Nb at the bcc Mo Σ9 (221)[1-10] symmetric tilt GB, Mo-site substitution, d = 2.7 Å from the GB plane, GB area per solute 0.89 nm² by r2SCAN (remark: this method missed its lab check) => segregation energy from a substitutional site in bulk Mo (negative if bound) 0.00 eV
Ni at the coincidence interface of Mo(110) with β-Si3N4(0001), one solute atom per 1.05 nm², matched at 15:2 surface cells, rotated by 19.5°, Si3N4 strained by 3.6% and 1.5% by PBEsol (remark: not checked against measurements; an idealized interface, with no sites tried inside the Si3N4) => segregation energy from a substitutional site in bulk Mo (negative if bound) (most stable site) -1.64 eV
Si at the Mo(001)/TiN(001) coincidence interface, lowest-energy interstitial position, area per solute 0.79 nm², commensurate at 8:9 surface cells, twist angle of 45°, in-plane strains of -0.7% and -0.7% in TiN by r2SCAN (remark: not checked against measurements; an idealized interface, with no sites tried inside the TiN) => segregation energy from a substitutional site in bulk Mo (negative if bound) -0.18 eV